Calculated properties

* bare Mo(110) slab, reacted XeF2 (split into Xe (on Mo) and 2 × F (on Mo)), coverage 0.89 per nm²: r2SCAN on r2SCAN+rVV10 geometries (remark: other products may be lower) work function after adsorption 4.24 eV